- Cu2 Nb3 Pb2 (I4/mmm): r2SCAN meta-GGA formation energy 0.10 eV atom⁻¹